DFT results

Q: What does HSE12s give for Sb₄SiTe₇ [P3̄m1] (biaxial ε_∥ = +2.4%, (0001) plane)?
A: The theoretical E_gap is 0.37 eV.